At the SCAN+rVV10 level, YFe₂N₆ (P6/mmm) shows a calculated Eg of 0.00 eV.
According to r2SCAN, Pt₂In₃ (P3̄m1) (uniaxial strain ∥ [112̄0]: -3%, transverse dimensions constant) has a calculated Eg of 0.00 eV.